Crystal & Space group & Case & Theory & Remark & Result \\
\hline
LuScAu2O6 & P2/m & +4.5% biaxial strain in the (100) plane & hybrid DFT (HSE06) & - & computed smallest direct gap 1.587 eV; energy relative to the unstrained cell 58.31 meV/atom; mean in-plane stress, positive in tension 14.38 GPa \\
MnAlF5 (manganese aluminum fluoride) & Immm & - & WC & - & computed band gap 2.54 eV \\
ScIn2AlN4 (scandium indium aluminum nitride) & Amm2 & external pressure of 10 GPa & r2SCANh & - & computed smallest direct gap 2.581 eV \\
Mn2CoIn intermetallic & F-43m & - & optB88-vdW & not the ground state & density of states within about 0.2 eV of the Fermi level 0.774 states/eV per atom; mean Fermi velocity 2.915 10⁵ m/s; spin polarisation near the Fermi level -34.33 %; largest spin moment on one atom 3.353 μB \\
GaGe2In2S6Sc & C2 & - & hybrid DFT (HSE06) & doubtful & mean electron effective mass 0.21 m_e \\
PS4Zn2 & I-42m & - & DFT (r2SCAN) & doubtful & volume 20.5 Å³/atom \\
Ga3P3S3Tl2 & Pm & in the unit cell of Tl2In3P3S3 & TASK & - & computed smallest direct gap 0.951 eV \\
C6HfNb3Si2 & P3m1 & - & DFT (r2SCAN) & - & density of states within about 0.4 eV of the Fermi level 0.367 states/eV per atom \\